First-principles data

GeTiO4 (P-3m1, no. 164), +2.25% strain along the [11-20] axis, no transverse cell relaxation by DFT-PBEsol -> calculated minimum vertical band gap 2.740 eV
Hf2ZrO6 (P-3m1, no. 164) by DFT (r2SCAN) -> calculated minimum vertical band gap 4.252 eV
Ba2PCl (R-3m, no. 166), uniaxial strain ∥ [11-20]: -0.8% by revPBE+D3(BJ) -> calculated minimum vertical band gap 1.228 eV
ordered Hf0.25Zr0.75O2 (Amm2, no. 38) by DFT-PBEsol -> calculated minimum vertical band gap 4.139 eV
InAlGa2O6 (R3, no. 146), uniaxial strain ∥ [1-100]: +1% by PBE0@PBE -> calculated minimum vertical band gap 4.810 eV
MgZnTe2 (P3m1), +3% biaxial strain in the (11-20) plane by revPBE -> calculated minimum vertical band gap 1.241 eV
MgZn2Te3 (P3m1) by DFT-PBE -> calculated minimum vertical band gap 1.176 eV
Hf2SnSiO8 (I-4m2, no. 119), (001) plane strained biaxially by +2% by DFT (r2SCAN) -> calculated minimum vertical band gap 4.082 eV
YInGa2N4 (Cm, no. 8) by DFT (r2SCAN) -> calculated minimum vertical band gap 1.223 eV
YScAlN3 (P3m1, no. 156) by DFT-PBEsol -> calculated minimum vertical band gap 1.393 eV
monoclinic potassium hexachlorotellurate(IV) by HSEsol -> calculated minimum vertical band gap 3.761 eV
WTeMo2O12 (Cm, no. 8) by DFT-PBE -> calculated minimum vertical band gap 0.827 eV